compound & symmetry & theory & result & observed \\
\hline
CdZn25OS25 & R3 & r2SCAN & density 4.22 g/cm³; energy above competing phases 12 meV/atom; cohesive energy 3.19 eV/atom & - \\
Sr3GdAl8 & R3m & r2SCAN & density 3.89 g/cm³; energy above competing phases 36 meV/atom; cohesive energy 3.51 eV/atom; states at Fermi level 0.42 per eV per atom & - \\
YAlO3 & Imma & r2SCAN & density 5.38 g/cm³; energy above competing phases 25 meV/atom; cohesive energy 6.86 eV/atom & YAlO3 (Pnma): density = 5.37 g/cm³ (298 K, Ce-activated) \\
PbAlF5 & C2/c & r2SCAN & density 5.98 g/cm³; energy above competing phases 34 meV/atom; cohesive energy 4.84 eV/atom & - \\